Q: What does r2SCAN give for titanium disilicide (space group Fddd, #70) (C54 structure, axes b < a < c, in compression along [001], other stresses relaxed)?
A: The interatomic distance of the most elongated Ti-Si neighbor pair at 0% strain in compression is 2.740 Å, the interatomic distance of the most elongated Ti-Si neighbor pair at 0.8% strain in compression is 2.745 Å, the interatomic distance of the most elongated Ti-Si neighbor pair at 2% strain in compression is 2.754 Å, the interatomic distance of the most elongated Ti-Si neighbor pair at 4% strain in compression is 2.770 Å, the interatomic distance of the most elongated Ti-Si neighbor pair at 6% strain in compression is 2.793 Å and the interatomic distance of the most elongated Ti-Si neighbor pair at 8% strain in compression is 2.817 Å.